With one-shot HSE06 on r²SCAN+rVV10 orbitals and geometries, we obtain for an unsupported 6-cation-layer Hf$_{0.5}$Zr$_{0.5}$O$_2$ (010) slab cleaved from the antipolar Pbca phase (indexed using lattice parameters 10.0, 5.2 and 5.1 Å, alternating planes of hafnium and zirconium, uptake of 2 H$_2$O per 51 Å² cell on each face) (remark: not checked against measurements; sensitive to the arrangement of H) a change in ionisation energy from the bare film (from the bulk band edge, mean of both faces) of -1.43 eV.
With one-shot HSE06 on r²SCAN+rVV10 orbitals and geometries, we obtain for an unsupported (010) nanosheet comprising 6 cationic layers of orthorhombic Pca21-ZrO$_2$ (polar c axis, coverage of 4 H$_2$O per 27 Å² on each face) (remark: not checked against measurements; some molecules are loosely bound and turn easily; sensitive to the arrangement of H) a change in ionisation energy from the bare film (from the bulk band edge, mean of both faces) of -0.64 eV.